Computed values

Si3Ge:Sb (P-4m2, [Sb] = 3.8×10²⁰ cm⁻³, 1.04% of Si sites), ordered alloy, periodic array of neutral dopants, site beside 2 Si and 2 Ge, at the undoped r2SCAN lattice, site symmetry mm2, no spin-orbit coupling by TASK on r2SCAN geometries (remark: not checked against measurements; another form is close in energy, and other methods may prefer it) => undoped-host energy of the Γ–Z conduction valley 0.33 of the way from Γ toward Z, measured from the CBM 0.254 eV, doping-induced change in the separation from the CB minimum of the conduction valley at 0.33 along Γ→Z 0.010 eV
Si3Ge:Sb (P-4m2, [Sb] = 1.9×10²⁰ cm⁻³, 1.56% of Ge sites), ordered alloy, periodic array of neutral dopants, at the undoped r2SCAN lattice, no spin-orbit coupling by LAK on r2SCAN geometries (remark: not checked against measurements) => undoped-host energy of the Γ–Z conduction valley 0.33 of the way from Γ toward Z, measured from the CBM 0.156 eV, doping-induced change in the separation from the CB minimum of the conduction valley at 0.33 along Γ→Z 0.018 eV